{"formula": "Na2NiF4", "sg": "Pbam", "xc": "PBE+U", "volume [Å³ per atom]": 12}
{"formula": "RuTaN2", "sg": "No. 187", "xc": "GGA-PBEsol", "density of states within about 0.2 eV of the Fermi level [states/eV per atom]": 0.921, "mean Fermi velocity [10⁵ m/s]": 2.559}
{"formula": "VSnHfTe6", "sg": "No. 156", "xc": "optB88-vdW", "net magnetic moment [μB per atom]": 0.2}
{"formula": "NiCoFe2", "sg": "No. 119", "case": "uniaxial strain ∥ [110]: -1.2%", "xc": "GGA-PBEsol", "lattice constant a [Å]": 3.445, "lattice constant c [Å]": 7.254, "density [g/cm³]": 8.848, "mean distance to the nearest neighbour [Å]": 2.422, "shortest distance from Co to its first shell of neighbours [Å]": 2.422, "longest distance from Co to its first shell of neighbours [Å]": 2.501}
{"formula": "Sn2PbAu2Zn", "sg": "No. 160", "xc": "GGA-PBEsol", "density [g/cm³]": 10.56, "mean distance to the nearest neighbour [Å]": 2.760, "lattice constant a [Å]": 4.524, "lattice constant c [Å]": 24.07, "mean distance from the Zn site to its 4 nearest neighbours [Å]": 2.741}
{"formula": "hexagonal diamond (carbon)", "case": "(0001) in-plane biaxial strain of -2%", "xc": "HSE06@PBE", "calculated band gap [eV]": 4.1, "observed": "unstrained C (phase not stated): band gap = 5.2 eV"}
{"formula": "Co3Ge2", "sg": "P-6m2", "xc": "LDA", "net magnetic moment [μB per atom]": 0.3}
{"formula": "spinel zinc indate", "xc": "GGA-PBE", "remark": "doubtful", "hole mass (harmonic mean over directions) [m_e]": 1.682}